Calculated properties

orthorhombic MgGeN2(100) covered by triclinic HfZrO4(101) [baddeleyite (-101)] | r2SCAN+rVV10 | ideal work of separation (W_sep) 2.25 J/m² | minimum distance across the interface d_min 1.82 Å | interface dipole 0.38 eV
amorphous La0.6Mg0.4O0.79N0.34 on GaN | r2SCAN with hybrid band edges (remark: a learned potential made the glass; this method failed a lab check: barrier for electrons) | conduction band step from the semiconductor to the insulator 0.649 eV
amorphous ZrO2 on Si3Ge | dielectric-dependent PBE0 (remark: a learned potential made the glass; this method failed its lab check) | calculated E_g of the dielectric 5.448 eV
orthorhombic Cu3Sn(001) covered by face-centered cubic Au(100) | r2SCAN+rVV10 | ideal work of separation (W_sep) 2.20 J/m² | minimum distance across the interface d_min 2.54 Å | interfacial contact potential 0.59 eV
P-6m2 WN(10-10) on Fm-3m PbSe(100) | r2SCAN+rVV10 (remark: this method failed a lab check: work of separation) | ideal work of separation (W_sep) 0.53 J/m²
Fdd2 PdF4(110) on Pmc21 AlInN2(010) [wurtzite (10-10)] | r2SCAN+rVV10 | ideal work of separation (W_sep) 1.96 J/m² | minimum distance across the interface d_min 1.52 Å | interface dipole 3.91 eV
Pt2Sn3/4H-SiC(000-1) Schottky junction | DFT-r2SCAN | interfacial energy γ 1.17 J/m²
Ga0.8125In0.1875N/Ga0.5Al0.5N, coherently strained to (0001)-oriented In0.1875Al0.8125N | HSE06+SOC | conduction band step from the first layer to the second layer 1.115 eV | calculated band gap of the first layer 2.390 eV | calculated band gap of the second layer 4.108 eV
Ru(0001) on TiO2-ended SrTiO3(001) (cubic perovskite structure) | r2SCAN+rVV10 (remark: this method failed a lab check: a work of adhesion's change between two substrates) | separation work 1.93 J/m² | work of adhesion (capped at twice the metal surface energy) 1.93 J/m² | equilibrium contact angle 114 °
CdGa gate on a-Al2O3 | DFT-r2SCAN (remark: a learned potential made the glass) | vacuum WF of the gate electrode with the dielectric removed 3.971 eV | unrelaxed work of adhesion 0.564 J/m²
tetragonal WSi2(110) on rhombohedral ZnTiO3(0001) | r2SCAN+rVV10 with HSE06 band edges (remark: this method failed a lab check: a barrier's change between two metals on one substrate) | φ_Bn 1.49 eV | φ_Bp 3.27 eV
Os(0001) on SnO2(100) (rutile structure) | r2SCAN+rVV10 (remark: the interface didn't stay intact; this method failed a lab check: a work of adhesion's change between two substrates) | separation work 2.19 J/m² | work of adhesion (capped at twice the metal surface energy) 2.19 J/m² | equilibrium contact angle 114 °